Computed values

a-InGaO (In:Ga = 3:1), H atom (of a hydroxyl; nearest O at 0.972 and 2.16 Å; its O has Ga at 1.90 Å (which has 3 O), In at 2.09 Å (6 O)) at interstitial H (charge -1; as a hydroxyl; nearest metals Ga at 2.5 Å, In at 2.6 Å, In at 2.9 Å, Ga at 3.0 Å and In at 3.1 Å) by HSE06 on r2SCAN geometries (remark: such values missed their lab check, which had only other elements; a learned potential made the glass; metals trap two of the electrons, and in HSE06 such forms are almost never as stable as charge +1) -> C_Q(²H) 0.278 MHz, quadrupolar asymmetry parameter ηQ 0.06
low-density a-InGaZnO₄ (ρ = 4.75 g/cm³), O atom (bonded to 1 In, 2 Ga and 1 Zn; to 1 In and 2 Ga without the defect; 3.03 Å from the defect) at an O vacancy (charge +2; the missing O was bonded to 1 In and 2 Ga; nearest metals In at 2.5 Å, Ga at 2.6 Å, Ga at 2.8 Å, Zn at 3.3 Å and Zn at 3.3 Å) by DFT-r2SCAN (remark: such values missed their lab check; a learned potential made the glass) -> nuclear quadrupole coupling constant C_Q of ¹⁷O -3.89 MHz, quadrupolar asymmetry parameter ηQ 0.78
BAs [No. 216], slip by 1/2[1-10] on the (111) plane, shuffle set, free-electron concentration of 10×10²⁰ cm⁻³ by HSE06 on r2SCAN geometries (remark: not checked against measurements) -> unstable stacking energy, atoms relaxed laterally as well as along the fault normal 2637 mJ/m²
amorphous SiO2 with 4.1 OH per nm², reaction O-H* + Ru(cymene)(chd) → O-Ru(cymene)(chd·H)* (Ru(cymene)(chd) = (1,3-cyclohexadiene)(p-cymene)ruthenium) at a full inhibitor layer of (dimethylamino)trimethylsilane (bound by SiMe3(NMe2) + H* → SiC3H9* + C2H7N; 2.8 per nm²), less one molecule per cell,, 1.45 nm² cell by HSE06-D3(BJ)//r2SCAN+rVV10 (remark: not checked against measurements; an unconfirmed saddle; one patch of a glass that a learned potential made; the slab has a lower form) -> energy of the transition state with respect to the separated reactants 0.39 eV, activation energy Ea referenced to the adsorbed state 1.35 eV, ΔETS = ETS(with inhibitor) − ETS(without inhibitor), best site on each surface 1.05 eV
wurtzite Al0.67Sc0.33N with La on 8.33% of the cation sites, (0001) film at -2% biaxial strain, one quasi-random Al28Sc16La4N48 cell by r2SCAN+rVV10 (remark: this method missed its lab check) -> ordinary component of the high-frequency dielectric tensor, E ⊥ c 5.47, high-frequency dielectric constant parallel to the c axis 5.57
IrO₂ [No. 136], interstitial fluorine (Fᵢ), at 1 bar F₂, assuming no compound formation by RPBE on rescaled r2SCAN geometries (remark: not checked against measurements) -> log₁₀ solubility of F (F/host atomic ratio) at 100 °C -36.7, log₁₀ solubility of F (F/host atomic ratio) at 400 °C -22.3, log₁₀ solubility of F (F/host atomic ratio) at 800 °C -15.6
alpha-Al₂O₃ [No. 167], carbon–nitrogen defect pair (C_Al–N_O), charge +1, spin 1/2, about C1 symmetry, nucleus: Al with 5 O at 1.84 to 1.97 Å and 1 N at 2.05 Å, 2.05 Å from the atom with the most spin by PBEsol on HSE06 geometries (remark: this charge is never the stable one) -> ²⁷Al nuclear quadrupole coupling constant (NQCC) 3.72 MHz, net spin within the atom's Voronoi cell 0.003 electrons
SiHCl₃(a) → SiHCl₂(a) + Cl(a) on the Co(0001) facet by RPBE//rev-vdW-DF2 (remark: it probably has a faster way to split; the saddle is mainly another motion than the bond's breaking; a reactant or product has no intact minimum; further bonds break past the saddle) -> ETS − E(gas-phase reactant) 1.28 eV